| crystal | system | theory | result |
|---|---|---|---|
| an intermediate of the gas-phase ligand exchange TiHI3 + BH3 → TiH2I2 + BH2I | singlet, with both the old and the new bonds | ωB97X-D3(BJ) | interatomic distance R(Ti-I) for the bond cleaved during the reaction 2.72 Å; MBO of the Ti–I bond that breaks in the reaction 0.67; interatomic distance R(B-H) for the bond cleaved during the reaction 1.25 Å; MBO of the B–H bond that breaks in the reaction 0.72; Ti–H distance (bond formed in the reaction) 1.96 Å; Mayer bond order of the new Ti–H bond made by the reaction 0.24 |
| Ti(NH2)2I2 + NH3 → Ti(NH2)3I + HI protolysis transition state in the gas phase | singlet-state reaction | ωB97X-D3(BJ) | distance between the Ti and I atoms of the bond being broken 4.31 Å; Mayer bond order of the breaking Ti–I bond 0.04; distance between the H and N atoms of the bond being broken 1.61 Å; Mayer bond order of the breaking H–N bond 0.18; Ti···N separation in the nascent bond 1.93 Å; Mayer bond index for the forming Ti-N bond 0.94 |